DFT results

cubic PtAl2 (#225), Pt on Al's site paired with one Al vacancy | PBEsol (remark: the same calculation in r2SCAN missed its lab check on diffusion in compounds; its lowest form is 2 × Al vacancy plus Pt interstitial; a lower path may exist) | migration barrier 1.55 eV | activation energy of diffusion, formation plus migration (stoichiometric crystal at 300 °C) 5.67 eV | migration barrier counted from the lowest metastable state on its path 0.85 eV
bare molybdenum(110), reaction [C4H9O3P]H* + MoOCl4 → [C4H9O3P]MoOCl3* + HCl at a full inhibitor layer of butylphosphonic acid (bound by BuPO3H2 → PC4H10O3* + ½ H2; 5.9 per nm²), simulation cell cross-section 1.54 nm² | rev-vdW-DF2//r2SCAN+rVV10 (remark: not checked against measurements; from a constrained structure, not a true saddle; its electronic state is in doubt; the adsorbed precursor is ionized, so this holds only at about one per cell) | activation barrier (from the adsorbed state) 5.25 eV
Si(100)-(2×1), with one H on each dimer atom, etch step (*Si)2(*SiH)SiH + H2O(g) + H2O(g) → (*Si)(*SiH)SiH(OH) + *SiH + H2O(g) (H2O breaking the Si-Si back bond, with a second H2O as the proton's relay), 1.18 nm² cell | ωB97M-V//r2SCAN+rVV10 with a CCSD(T) cluster correction (remark: not checked against measurements) | co-adsorption energy of both molecules before reaction (negative if bound) -0.63 eV | reaction energy (from the separated reactants to the separated products) -0.01 eV | reaction energy (from the separated reactants to the adsorbed products, before desorption) -0.40 eV | desorption energy of the gaseous product 0.39 eV
Ru-on-Ru(10-15) thermal ALD (pulse sequence: Ru(acac)3, O2, H2), doses: 10 Pa for 2 s then 100 Pa for 10 s then 100 Pa for 10 s, with 5 s purges, acac: acetylacetonate | a mean-field microkinetic model on r2SCAN+rVV10//rev-vdW-DF2 (worse than guessing on published processes) (remark: this model missed its lab check; every site acts as a step edge in the model; the precursor already loosens a ligand as it lands; the model has no sink for the precursor's carbon, so any that stays limits growth; self-limited growth) | net Ru growth per cycle (200 °C) 0.98 atoms/nm² | net Ru growth per cycle (300 °C) 1.8 atoms/nm² | net Ru growth per cycle (400 °C) 1.8 atoms/nm²
zinc-blende SiGe, Mn atom occupying a Si lattice site (MnSi), ordered-alloy cell, N↑ − N↓ equivalent to 2 μB with defect charge +1 and 3 μB with defect charge 0 | HISS (remark: may be a broken-symmetry spin state; such values missed their lab check) | vertical emission energy if radiative (electron capture at charge +1) 1.04 eV | vertical photoionization energy (electron release from charge 0) 1.27 eV | vertical emission energy if radiative (hole capture at charge 0) 0.08 eV | vertical photoionization energy (hole release from charge +1) 0.31 eV
first transition state in the aqueous cleavage of the Si-O bond of Si(OH)3-OTi(OH)3 (a cluster model of a silicate of Ti) by acid hydrolysis with H3O⁺, 3 further explicit waters, etchant at 1 mol/L, associative path; at this point: Si-O forms | B3LYP-D4/C-PCM | Si-O distance (bond to the leaving group) 1.641 Å | magnitude of the imaginary frequency 146 cm-1 | Si-O distance (forming bond) 2.261 Å | angle between the forming bond and the bond to the leaving group 84 degrees
monoclinic InGaZnO4 (#10), vacancy–H defect pair (V_In–H_i), Ga and Zn ordered in rows, charge -2, Cs symmetry, atom: the defect's H, with 1 O as neighbours | r²SCAN | on-site force constant (stiffest axis, with all other atoms held) 45.0 eV/Å² | on-site force constant (middle axis, with all other atoms held) 2.40 eV/Å² | on-site force constant (softest axis, with all other atoms held) 2.34 eV/Å² | harmonic zero-point energy with H less that with D 90 meV
pair of neutral In and Te atoms in vacuum, lowest electronic state obtained, classical binary collision, repulsive part of the potential only, energy in the centre-of-mass frame | scalar-relativistic r2SCAN (remark: not checked against measurements) | momentum-transfer cross section (at 100 eV) 5.53 Å² | momentum-transfer cross section (at 300 eV) 3.63 Å² | momentum-transfer cross section (at 1000 eV) 2.07 Å² | momentum-transfer cross section (at 3000 eV) 1.12 Å²
clean CaO(100), reaction Ca* + 2 Hacac(g) → Ca vacancy holding 2 H + Ca(acac)2(g) at a top Ca atom (originally bonded to 5 O), 1.37 nm^2 surface supercell | ωB97M-V//r2SCAN+rVV10 (remark: r2SCAN+rVV10 missed its lab check on which materials etch) | overall reaction energy per atom removed -0.56 eV
gas-phase reaction Co(iPr-dad)2 → Co(CH3CH(CH3)NCHCHNCHCH3)(iPr-dad) + CH3, iPr-dad: 1,4-diisopropyl-1,4-diazabutadiene | a collision-limit estimate on r2SCAN-D4//PBE0-D3(BJ) with Lindemann falloff (remark: not checked against measurements) | log10 of an upper bound on the rate constant in s⁻¹ (300 °C, in 100 Pa of N2) 1.6
an isolated pair of neutral Y and Xe atoms, lowest electronic state found | scalar-relativistic r2SCAN | highest occupied orbital energy (0.8 Å apart) -2.94 eV | highest occupied orbital energy (0.9 Å apart) -2.91 eV | highest occupied orbital energy (1 Å apart) -2.94 eV | highest occupied orbital energy (1.1 Å apart) -3.10 eV | highest occupied orbital energy (1.2 Å apart) -2.97 eV | highest occupied orbital energy (1.3 Å apart) -3.28 eV
ZnCl* → Zn* + Cl* on Ir(111) | harmonic transition-state theory on r2SCAN+rVV10//rev-vdW-DF2 (remark: the same calculation in rev-vdW-DF2 missed its lab check on barriers) | log10 of the forward rate constant in s⁻¹ (200 °C) 6.1 | log10 of the forward rate constant in s⁻¹ (300 °C) 7.1 | log10 of the forward rate constant in s⁻¹ (400 °C) 7.8 | log10 of the backward rate constant in s⁻¹ (300 °C, per site at unit coverages) 9.8